* hafnium zirconium oxide (HfZrO₄) (Pc), Va_{O}, -2 charge state, polar o-phase, Hf and Zr ordered on alternate (001) planes, O site with O–Hf = 2.13–2.25 Å (×2) and O–Zr = 2.13–2.26 Å (×2): DFT-r2SCAN (remark: such values missed their lab check) initial-state chemical shift of the oxygen 1s binding energy for one atom 2.9 Å from the centre of the defect, referenced to the perfect lattice -0.26 eV, initial-state O 1s core-level binding-energy shift relative to the perfect crystal (single atom 3.4 Å from the defect center, lower value of the 2 inequivalent sites at that distance) -0.49 eV, initial-state O 1s core-level binding energy shift relative to the pristine crystal for an atom 3.4 Å from the defect center (higher value of 2 inequivalent site types at that distance) -0.41 eV, initial-state chemical shift of the oxygen 1s binding energy for one atom 3.5 Å from the centre of the defect, referenced to the perfect lattice -0.39 eV, initial-state O 1s core-level binding-energy shift relative to the perfect crystal (single atom 3.6 Å from the defect center, lower value of the 2 inequivalent sites at that distance) -0.37 eV, initial-state O 1s core-level binding energy shift relative to the pristine crystal for an atom 3.6 Å from the defect center (higher value of 2 inequivalent site types at that distance) -0.28 eV
* oxygen vacancy with incorporated nitrogen near the interface between amorphous HfO₂ and the amorphous InGaZn₄O₇ beneath it, 1.8 angstroms inside the InGaZn₄O₇ (amorphous) from interface 1: TASK (remark: one site in one model; includes a wider rearrangement of the stack; the same calculation in HSE06 missed its lab check) (+3/-1) charge transition level above the VBM of amorphous InGaZn₄O₇ 1.20 eV
* initially bare Mo(100), after adsorbing 7.6 F per nm², 0.79 nm² cell: RPBE//r2SCAN+rVV10 (remark: r2SCAN+rVV10 missed its lab check on level shifts; r2SCAN+rVV10's magnetism here may be an artefact) WF 5.08 eV, work function change upon surface modification 1.17 eV
* amorphous multicomponent oxide with In, Ga and Zn cations in a mole ratio of 4:2:3, O atom (bonded to 1 In, 1 Ga and 1 Zn; 2.67 Å from the defect) at interstitial H (charge -1; as H on metal; nearest metals In at 1.8 Å, In at 2.1 Å, Zn at 2.5 Å, Ga at 2.5 Å and Zn at 3.2 Å): HSE06 on r2SCAN geometries (remark: such values missed their lab check; a learned potential made the glass; usually not the lowest form at this charge) ¹⁷O QCC (C_Q) 6.11 MHz
* pristine GaAs(001) c(4×4)β, reaction SiH4(g) → SiH3* + H* (dissociative adsorption) at the two atoms of one dimer (bare As and bare As), mid-block dimer, 1.28 nm² periodic cell: rev-vdW-DF2//r2SCAN+rVV10 (remark: not checked against measurements; other bonds change too) E_rxn (product vs. separated reactants) 0.72 eV
* gaseous CoO2, name: cobalt dioxide: r2SCAN-D4//ωB97X-D3(BJ) (remark: the doublet is spin-contaminated, so the true gap may differ much; a ground state's spin is unsure) electronic spin-state splitting E_doublet − E_quartet 0.45 eV
* three-step thermal Ir ALD (Ir(acac)3 → O₃ → H₂) on Ir(111), doses: 10 Pa for 2 s then 100 Pa for 10 s then 100 Pa for 10 s, with 5 s purges, acac: acetylacetonate: a mean-field microkinetic model on optB88-vdW//rev-vdW-DF2 (worse than guessing on published processes) (remark: this model missed its lab check; the model has no sink for the precursor's carbon, so any that stays limits growth; no sign that the precursor is stable; near this end, the outcome rests on a by-product's vapour pressure, which is very unsure) maximum ALD window temperature in a 50–400 °C scan 350 °C
* P occupying Ni sites at a symmetric tilt boundary in CsCl-type NiAl (Σ = 5, boundary plane (310), tilt axis [001]), boundary loaded with 1.29 solute atoms per nm²: r2SCAN + Landauer transport (remark: this method missed its lab check on pure metals' clean boundaries; may not be converged) ΔRA relative to the clean boundary 0.177 fΩ m², specific resistance 0.752 fΩ m², R̄ 42.9 %, Landauer G/A 0.5711 ×10¹⁵ S/m²
* h-BN-like bulk Al₀.₇₅Sc₀.₂₅N (layers kept flat) with 12.5% of the cations replaced by Mg and 4.17% of the N atoms removed for charge compensation, fully relaxed, single Al₃₀Sc₁₂Mg₆N₄₆ SQS: HSE06 on r2SCAN+rVV10 geometries (remark: not checked against measurements) total energy relative to the wurtzite structure 45.9 meV per formula unit
* amorphous InGaZnO4 of low density (5.24 g/cm³), In atom (bonded to 5 O; 3.85 Å from the defect) at an O vacancy holding two H (charge +2; as one H on metal and a hydroxyl; the missing O was bonded to 2 In and 2 Zn; nearest metals Zn at 1.9 Å, Zn at 2.0 Å, In at 2.3 Å, In at 2.7 Å and Ga at 3.5 Å): LAK on r2SCAN geometries (remark: such values missed their lab check, which had only other elements; a learned potential made the glass; the sign means little, as η is near 1) QCC C_Q for In-115 239 MHz
* amorphous In-Ga-Zn oxide (In:Ga:Zn = 1:3:6), O atom (bonded to 2 Ga and 1 Zn; 3.38 Å from the defect) at interstitial H (charge -1; as a hydroxyl; nearest metals Zn at 2.4 Å, Zn at 2.5 Å, Ga at 2.8 Å, Ga at 2.9 Å and Zn at 2.9 Å): DFT-r2SCAN (remark: not checked against measurements; a learned potential made the glass; it may ionize in a larger cell; metals trap two of the electrons, and in HSE06 such forms are almost never as stable as charge +1; without the cell's charged background, about 0.2 eV higher per unit of positive charge; with the core hole its sign may differ) O 1s XPS binding energy shift (initial-state approximation) referenced to the mean of all O sites in the defect-free film -0.01 eV, change in the atom's initial-state O 1s binding energy on introducing the defect -0.05 eV
* amorphous multicomponent oxide with In, Ga and Zn cations in a mole ratio of 1:3:2, Ga atom (bonded to 4 O at 1.79 to 1.88 Å), quenched, defect-free, sample ID 3: DFT-r2SCAN (remark: such values missed their lab check; a learned potential made the glass; the sign means little, as η is near 1) gallium-71 quadrupolar coupling C_Q -16.1 MHz, quadrupolar asymmetry parameter ηQ 0.94
* the gas-phase dissociative ionization e⁻ + AlCpH2 → AlH2⁺ + Cp + 2 e⁻: ωB97M-V//ωB97X-D3(BJ) (remark: not checked against measurements) thermochemical threshold Eth(0 K) 10.47 eV
* decomposition of surface-bound CH₃CH₂I to surface-bound CH₂CH₂I and hydrogen adatom on W(110): harmonic transition-state theory on rev-vdW-DF2 (remark: this method missed its lab check on barriers; further bonds break past the saddle) log₁₀ of the forward rate constant kf (s⁻¹) at 200 °C 12.1, log₁₀ of the forward rate constant kf (s⁻¹) at 300 °C 12.1, log₁₀ of the forward rate constant kf (s⁻¹) at 400 °C 12.1, lg(k_rev/s⁻¹) at 300 °C, site-normalised, unit coverages 7.1, log10 of the reaction probability per gas-surface collision at 300 °C 0.0
* amorphous In-Ga oxide (In:Ga = 3:1), O atom (neighbours Ga at 1.91 Å (which has 4 O), In at 2.18 Å (5 O), In at 2.29 Å (6 O), In at 2.36 Å (6 O); 3.76 Å from the defect) at an O vacancy (charge +2; the missing O was bonded to 2 In and 2 Ga; nearest metals In at 2.2 Å, Ga at 2.4 Å, In at 2.5 Å, Ga at 2.6 Å and Ga at 3.4 Å): HSE06 ΔSCF on r2SCAN geometries (remark: not checked against measurements; a learned potential made the glass; includes a lasting rearrangement of the glass; without the cell's charged background, about 0.2 eV higher per unit of positive charge) XPS chemical shift ΔEb of the O 1s level relative to its mean in the defect-free film 0.59 eV
* dissociative attachment (e + GaS → Ga⁻ + S, gas phase): r2SCAN-D4//ωB97X-D3(BJ) (remark: not checked against measurements; an atom's spin-orbit lowering may be too small) thermochemical threshold Eth(0 K) 3.35 eV